First-principles data

Within r2SCAN, hexagonal Pu2Sn (No. 194) is found to have a density of 12.11 g cm⁻³, a decomposition energy (negative if stable) of -4 meV per atom, an atomisation energy per atom of 3.84 eV atom⁻¹ and a DOS at E_F of 2.34 per eV per atom. orthorhombic Zr3Co3In (No. 63) was studied in PBEsol, where its electron-phonon-coupling-weighted log-average phonon energy equals 15.0 meV, its London magnetic penetration depth of the defect-free crystal equals 77 nm, its coherence length ξ of the defect-free superconductor equals 293 nm, its Fermi-surface variation of the superconducting energy gap Δ equals 47 % and its λ × mean-squared phonon energy equals 154 meV². Within r²SCAN+U, triclinic Lu3CuO6 (No. 2) is found to have a shear modulus G of 76 GPa and a tensile modulus of 197 GPa. The (100) surface of Mg3TaIr4 (P4/mmm) was studied in r2SCAN, where its surface formation energy equals 2.30 J/m^2.